Formula; Space group; Functional; Computed widest gap near the Fermi level [eV]; Computed gap between filled and empty levels [eV]
hexagonal Ca₄OCl₆; P6₃mc; DD-RSH-CAM; 8.531; 8.531